As1 Cd1 I1 Sr1 [Pmm2] by PBEsol => calculated direct band gap 1.256 eV
titanium platinum telluride TiPtTe4 [P2/m], at 6 GPa by PBE+D3(BJ) => V/N 23.2 Å³ per atom
titanium tungsten oxide TiWO5 [Pmn2_1], +1% uniaxial strain along [010] by PET-OMAD-S (machine-learned potential) => V/N 13.2 Å³ per atom
SnTiO4 [P63] by PET-OMat-S (machine-learned potential) => V/N 25.5 Å³ per atom
B4 Cd1 Si1 [Pmmm] by PBEsol => E_form 0.52 eV per atom
Pb1 Se1 Te1 Zn1 [R3m], on the lattice of CaZnSeTe by PBEsol => mean nearest-neighbour distance 2.804 Å, mean distance d_avg of the 6 nearest atoms from the Pb site 3.069 Å
perovskite MgGeO3 [Pnma], +3% uniaxial strain along [001] by PBEsol => cell length a 5.108 Å, unit-cell parameter b 7.203 Å, c-axis length 5.112 Å, ρ 5.118 g cm⁻³, mean nearest-neighbour distance 1.930 Å, minimum first-shell coordination distance d_min of Ge 1.891 Å [expt.: unstrained MgGeO3 (ilmenite, R-3): density = 4.97 g/cm³]
Ga4 S1 Se1 Te2 [P3m1] by PBE+D3(BJ) => E_form -0.43 eV per atom
demicheleite-(I) (BiSI) [Pnma] by GLLB-SC => calculated VBM–CBM gap 3.10 eV [expt.: optical gap = 1.64 eV (optical absorption)]
Al2Se2Te [R3m] by LDA => electronic density of states near the Fermi level (within about 0.2 eV) 0.205 states/eV per atom
hafnium oxide HfO2 [P4_2/nmc], +1% biaxial strain in the (001) plane by PET-OMat-S (machine-learned potential) => strain energy per atom 3.937 meV atom⁻¹, average of the two in-plane principal stresses (tension taken as positive) 5.536 GPa
hafnium niobium titanium carbide HfNb2TiC4 [C2/m], -0.5% biaxial strain in the (100) plane by r²SCAN => calculated VBM–CBM gap 0.00 eV
CaReSbBi [I4/mmm] by WC => calculated VBM–CBM gap 0.00 eV
LuTaO4 [Cmmm] by PBEsol (remark: doubtful) => electron effective mass 0.88 m_0
sodium nickel oxide Na2NiO2 [Cmc2_1] by PBEsol => structural energy difference relative to the P-3m1 form -309.5 meV atom⁻¹
Ti-Ni-Zn compound TiNi2Zn [Pmmm] by PBE => ρ 7.399 g cm⁻³, mean nearest-neighbour distance 2.559 Å, cell length a 3.008 Å, unit-cell parameter b 3.029 Å, c-axis length 5.682 Å, mean distance d_avg of the 12 nearest atoms from the Ti site 2.677 Å
scandium indium aluminum arsenide ScInAl2As4 [P4/mmm] by LAK => electronic density of states near the Fermi level (within about 0.2 eV) 0.271 states/eV per atom
γ-TiCu [P4/nmm], at 12 GPa by LDA => electronic density of states near the Fermi level (within about 0.2 eV) 0.547 states/eV per atom, Fermi-surface average of vF 4.133 10⁵ m/s
Sc2AlBN4 [Pm], on the lattice of Ga2AlBN4 by PBE => electron effective mass 1.05 m_0
tetragonal SrZrO3 [I4/mcm], -3% uniaxial strain along [110] by PBE => strain energy per atom 9.712 meV atom⁻¹, σ_uniaxial (tensile > 0) -7.465 GPa
NiPdSi [F-43m] by PET-OMat-S (machine-learned potential) => G_VRH 35.30 GPa, isotropic Young's modulus in the Voigt–Reuss–Hill (VRH) scheme 98.59 GPa, single-crystal elastic constant C11 190.2 GPa, single-crystal elastic constant C12 142.5 GPa, single-crystal elastic constant C44 45.93 GPa, ν_VRH 0.396
Pt-Au compound Pt3Au5 [P4mm] by LDA => electronic density of states near the Fermi level (within about 0.2 eV) 0.655 states/eV per atom
In1 S6 Sb3 [R3m], +2.25% shear strain between [11-20] and [1-100] by PET-OMAD-S+D3(BJ) (machine-learned potential) => strain energy per atom 0.857 meV atom⁻¹, shear stress component 0.558 GPa
Cd2 Se1 Te1 [P-6m2] by PBE => cell length a 4.201 Å, c-axis length 6.948 Å, ρ 6.745 g cm⁻³, mean nearest-neighbour distance 2.957 Å
HgFI [P-4m2] by HSE06@PBE => calculated VBM–CBM gap 1.42 eV
CdI2-type HfS2, -1% uniaxial strain along [1-100] by LDA (remark: doubtful) => electron effective mass 0.50 m_0
lead silicide Pb11Si [P1] by PET-OMat-S (machine-learned potential) => V/N 31.2 Å³ per atom
manganese tin chloride MnSnCl6 [R3], +2% biaxial strain in the (0001) plane by rev-vdW-DF2 => cell length a 6.448 Å, c-axis length 17.37 Å, ρ 3.077 g cm⁻³, mean nearest-neighbour distance 2.489 Å, minimum first-shell coordination distance d_min of Cl 2.482 Å, maximum first-shell Cl–neighbour separation r_max 2.538 Å
nickel aluminum arsenide Ni2AlAs [Pmn2_1], -0.8% biaxial strain in the (001) plane by PET-OMAD-S (machine-learned potential) => V/N 13.0 Å³ per atom
Mo1 S2 Se2 W1 [P3m1], +2% uniaxial strain along [11-20] by GFN1-xTB (tight binding) => electron effective mass 0.93 m_0
Cd1 Mn1 S1 Se1 [P3m1], spins alternating (10-10) planes by vdW-DF-C09 => highest spin moment of any atom 4.346 Bohr magnetons
yttrium palladium silicide YPd2Si2 [I4/mmm], on the lattice of YNi2Si2 by PET-MAD-S 1.6 (machine-learned potential) => G_VRH 84.57 GPa, isotropic Young's modulus in the Voigt–Reuss–Hill (VRH) scheme 225.8 GPa, single-crystal elastic constant C11 309.7 GPa, single-crystal elastic constant C12 141.5 GPa, single-crystal elastic constant C13 209.8 GPa, single-crystal elastic constant C33 353.8 GPa